DFT results

Crystal & System & Theory & Remark & Result \\
\hline
one He atom on free-standing graphene with a divacancy rebuilt as three pentagons and three heptagons & - & rev-vdW-DF2 on r2SCAN+rVV10 geometries & r2SCAN+rVV10 missed its lab check on the few such cases measured & physisorption energy (negative if bound) -0.022 eV \\
one CO molecule on free-standing monolayer h-BN with a triangular 16-atom hole (ten B and six N) whose 12 rim atoms are replaced by O & the relaxed defect's two sides differ, and one is called the upper & r2SCAN+rVV10 & r2SCAN+rVV10 missed its lab check on the few such cases measured & E$_{ads}$,phys (upper side, < 0 if bound) -0.127 eV \\
one H2 molecule on free-standing monolayer 1H-WS2 with a vacancy of one W and three of its S neighbours (cut from the upper face) & - & r2SCAN+rVV10 & r2SCAN+rVV10 missed its lab check on the few such cases measured; the defect has reconstructed, with an atom moved to another site; the molecule can also react with the sheet & E$_{ads}$,phys (upper side, < 0 if bound) -0.063 eV \\
adatom of sulfur on the ZrSi$_{2}$(021) surface terminated by silicon atoms & axis convention c < a < b, Γ_S = 1.6 nm⁻², preferred site & r2SCAN+rVV10 on rescaled rev-vdW-DF2 geometries & the same calculation in rev-vdW-DF2 missed its lab check on pure metals & formation energy of adsorbed S from H$_{2}$S(g) with H$_{2}$(g) as by-product (negative means exothermic) -2.11 eV \\
clean InAs(001)-β2(2×4) & reaction InCl(g) → InCl* (adsorption of a growth species), 2.96 nm² slab cell & HSE06-D3(BJ)//r2SCAN+rVV10 & not checked against measurements & E$_{ads}$ (negative for exothermic adsorption) -1.73 eV \\